DFT results

crystal; system; functional; remark; result
hydroxylated α-Al2O3(0001), with 15.3 bridging OH per nm²; "band of the Mo-F stretch of F bonded to Mo (mixed with the bend of OH bonded to two Al; the lower in wavenumber of 2 such; one mode per cell) at the reacting site before the step O-H* + O-MoF5* → (O)2MoF4* + HF (earlier: MoF6 binds at O-H and loses F as HF), 1.4 nm² cell"; DFT (PBEsol); "not checked against measurements; less sure, as it couples to atoms that were held; rough, from few k-points"; IR intensity per cell summed over both in-plane directions 58 km/mol
OH/H-terminated Si(100)-(2×1) (one of each per dimer, all OH on the same side of the dimer row); "band of the scissor of CH2 bonded to C and N (mixed with the antisymmetric deformation of CH3 bonded to C; antisymmetric deformation of CH3 bonded to N; 2 modes per cell) at the reacting site after the step O-H* + Hf(NEtMe)4 → O-Hf(NEtMe)3* + HNEtMe, A_cell = 1.2 nm²"; r²SCAN+rVV10; "not checked against measurements; this method's intensities are noisy on Si and Ge, and weak ones by twofold or more; the product may have lower forms"; IR intensity per cell from the dynamic dipole normal to the surface 0.9 km/mol
bare AlN(10-10); band of the antisymmetric C-H stretch of CH3 bonded to N (4 modes per cell) at the reacting site after the step SiMe3(NMe2) → SiMe3* + NMe2*, A_cell = 0.9 nm²; rev-vdW-DF2; "not checked against measurements; the product may have lower forms"; IR intensity per cell from the dynamic dipole normal to the surface 88 km/mol
(-111) facet of monoclinic HfO2 hydroxylated to 2.3 terminal and 2.3 bridging OH sites per nm²; "band of the bend of OH bonded to two Hf (the higher in wavenumber of 2 such; one mode per cell) at the reacting site before the step OH* + CF3COOH → O2CCF3* + H2O, A_cell = 1.3 nm²"; DFT (PBEsol); not checked against measurements; IR intensity per cell from the dynamic dipole normal to the surface 0.0 km/mol
OH/H-terminated Ge(100)-(2×1) (one of each per dimer, all OH on the same side of the dimer row); "band of the Mo-Cl stretch of Cl bonded to Mo (mixed with the skeletal bend at Mo bonded to Cl and three O; one mode per cell) at the reacting site after the step O-H* + MoO2Cl2 → O-MoO2Cl* + HCl, A_cell = 1.3 nm²"; DFT (PBEsol); "not checked against measurements; the product may have lower forms; rough, from few k-points"; IR intensity per cell summed over both in-plane directions 89 km/mol
β-Si3N4(0001) with surface densities of 6.0 nm⁻² for NH2 and 6.0 nm⁻² for NH; "band of the scissor of NH2 bonded to two Si (one mode per cell) at the reacting site before the step N-MoF5* + N2H4 → N-MoF4(NHNH2)* + HF (earlier: MoF6 binds at N-H and loses F as HF; one surface proton had also moved), A_cell = 1.5 nm²"; rev-vdW-DF2; not checked against measurements; IR intensity per cell from the dynamic dipole normal to the surface 16 km/mol
α-cristobalite SiO2(101) with 4.9 single silanols per nm²; band of the O-H stretch of hydrogen-bonded OH bonded to Si (one mode per cell) at the reacting site after the step Hf-O-H* + ZrCl4 → Hf-O-ZrCl3* + HCl (earlier: HfCl4 binds at O-H and loses Cl as HCl, then H2O replaces the grafted group's Cl with OH, releasing HCl (three times)), 1.6 nm² cell; rev-vdW-DF2; "not checked against measurements; the product may have lower forms"; IR intensity per cell from the dynamic dipole normal to the surface 140 km/mol
pristine Ru(0001); "band of the in-plane vibration of H bonded to three Ru (the lower in wavenumber of 2 such; one mode per cell) at the reacting site before the step Et* + H* → C2H6 (earlier: C2H6 dissociates at a bond to H), A_cell = 1.0 nm²"; DFT (PBEsol); not checked against measurements; IR intensity per cell from the dynamic dipole normal to the surface 0.0 km/mol